[GW (G0W0 from PBEsol)] YIn2AlN4 in Pm, monoclinic: calculated band gap = 1.4 eV